First-principles data

Na2UZrN4 (space group P2/m) | DFT-r2SCAN | mean Bader basin volume (Na): 8.7 Å³ | mean Bader basin volume (U): 15.3 Å³ | mean Bader basin volume (Zr): 11.4 Å³ | mean Bader basin volume (N): 16.8 Å³
BaPd2Al3 (space group Cmcm) | DFT-r2SCAN | nearest neighbours (Pd–Al): 2.54 Å | nearest neighbours (Ba–Al): 3.43 Å